Computed values

compound	symmetry	functional	result
F6Ga2Mn	C2/c, no. 15	r2SCAN+U	energy above hull 30 meV/atom; density 3.81 g/cm³
Ir4La9O24Rb	I4/m, no. 87	r²SCAN	energy above hull 0.0 meV/atom; cohesive energy 6.14 eV/atom; density 7.70 g/cm³; formation energy with spin-orbit coupling -2.659 eV/atom